Calculated properties

In2GaP2As (space group C2, #5); r2SCANh; Ga3P2As–In3P2As mixing energy (C222 endmembers as reference) 13.88 meV/atom
InGa2P2As (space group P1, #1); r2SCAN+D3(BJ)-ATM (remark: doubtful: it includes the strain energy of another functional's geometry); Ga3P2As–In3P2As mixing energy (C222 endmembers as reference) 16.85 meV/atom